{"compound": "orthorhombic GeSi₅", "space_group": "Imm2", "method": "r2SCAN meta-GGA", "compression modulus [GPa]": 93}
{"compound": "rhombohedral Sr₂Pt₃Ge", "space_group": "R-3m", "method": "DFT (PBEsol)", "compression modulus [GPa]": 116}
{"compound": "orthorhombic Ba₂CuPtGe₆", "space_group": "Amm2", "method": "MACE-MPA-0 (machine-learned potential)", "compression modulus [GPa]": 62}
{"compound": "orthorhombic ordered TaMo₁.₅W₀.₅", "space_group": "Cmmm", "method": "EAM (force field)", "compression modulus [GPa]": 243}
{"compound": "Li4HfS4", "space_group": "I-42m", "method": "DFT (PBEsol)", "compression modulus [GPa]": 27}
{"compound": "tetragonal Sc₂Zr₂BiSb", "space_group": "I4mm", "method": "PET-OMat-S (machine-learned potential)", "compression modulus [GPa]": 79}
{"compound": "trigonal RaAlO₆I", "space_group": "P312", "method": "DFT-LDA", "compression modulus [GPa]": 106}
{"compound": "WMoGe2Si2", "space_group": "Amm2", "method": "DFT (PBEsol)", "compression modulus [GPa]": 205}
{"compound": "hexagonal YNi₂Ge", "space_group": "P6₃/mmc", "method": "DFT (PBEsol)", "compression modulus [GPa]": 104}
{"compound": "B2NP", "space_group": "Pmn21", "method": "GFN1-xTB (tight binding)", "compression modulus [GPa]": 230}
{"compound": "orthorhombic Y₄AsTe₃", "space_group": "Cmmm", "method": "DFT (PBEsol)", "compression modulus [GPa]": 69}
{"compound": "rhombohedral Cu₂ZrCl₆", "space_group": "R3", "method": "rVV10", "compression modulus [GPa]": 20}
{"compound": "BaAgAl2", "space_group": "R-3m", "method": "DFT (PBEsol)", "compression modulus [GPa]": 46}
{"compound": "tetragonal Y₂ZrAs₃", "space_group": "I4/mmm", "method": "PET-OMAD-S (machine-learned potential)", "compression modulus [GPa]": 93}
{"compound": "TlIrTe2", "space_group": "P-3m1", "method": "HSE06 hybrid DFT", "compression modulus [GPa]": 55}
{"compound": "orthorhombic MgPt₂Ni", "space_group": "Cmmm", "method": "HSE06 hybrid DFT", "compression modulus [GPa]": 161}